{"compound": "Y5As4Te", "space_group": "C2/m", "method": "r2SCAN+rVV10", "compression modulus [GPa]": 81}
{"compound": "WMoTeSe2S", "space_group": "P3m1", "method": "r2SCAN+rVV10", "compression modulus [GPa]": 51}